crystal  space group  system  theory  remark  segregation energy at the site closest to the fault plane (negative = bound) [eV]
GaP  F-43m  Bi on P's site at the coherent twin boundary on (111), a rotation twin, charge 0  PBEsol on rescaled r2SCAN geometries (VASP)  not checked against measurements  -0.039